We ran PET-OMat-S (machine-learned potential) on orthorhombic Cu2 Si1 Sr1 Te4 (space group I222, No. 23) and found that its lowest optical phonon at the zone centre (negative if imaginary) is -43.64 cm⁻¹.